At the ωB97M-V//ωB97X-D3(BJ) level, the gas-phase reaction SbHCl⁻ → SbCl⁻ + H (remark: not checked against measurements) shows a dissociation energy D_0 of 2.61 eV.